- tetragonal Al2ScIn2N5 (I-4m2): PET-OMAD-S (machine-learned potential) lowest zone-center optical phonon frequency (negative if imaginary) 83.98 1/cm